Calculated properties

MACE-MPA-0 (machine-learned potential) gives a neutral Si vacancy in Ge15Si (Cm) (64-atom cell, Ge-rich) a formation energy E_f of 2.0 eV. DFT-r2SCAN predicts that Cd substituting for B in Ba2MgB2O6 (R-3m) (1 in 8) has a length of lattice vector a of 5.461 Å, a lattice constant c of 16.59 Å, an average distance from the dopant site to its 3 nearest neighbors of 1.982 Å and a ΔV/V (per-atom volumes) of 4.297 %.